chalcopyrite GaLiTe2 (space group I-42d, #122) by Meep, on r2SCAN with the gap of HSE06 -> wire-grid polarization extinction ratio (PER) at 365 nm 17.2 dB, transmittance of the wire-grid polarizer at 365 nm 73 %
Ag7Te3Se (space group Cm) by Meep, on r2SCAN+rVV10 -> wire-grid polarization extinction ratio (PER) at 365 nm 22.1 dB, transmittance of the wire-grid polarizer at 365 nm 69 %